r2SCAN+U and HSE06 gives rhombohedral Al2 Mn1 O6 Ti1 (#146) (remark: signs depend on the cell's orientation) a piezoelectric charge constant (d11) of -3.4 pC/N, a piezoelectric charge constant (d14) of 4.9 pC/N, a piezoelectric charge constant (d15) of -1.8 pC/N, a piezoelectric charge constant (d22) of -0.7 pC/N, a piezoelectric charge constant (d31) of -0.2 pC/N and a piezoelectric charge constant (d33) of 3.5 pC/N.